Simulation summary

At the SevenNet-l3i5 (machine-learned potential) level, monoclinic ordered Sn0.5Ge0.5Te0.125S0.125Se0.75 (Pm, #6) (remark: doubtful: the cell and its end members may not have kept one structure) shows an energy relative to the composition-weighted average of Sn2Ge2SSe3 and Sn2Ge2TeSe3 in their R3m forms of 1.753 meV/atom.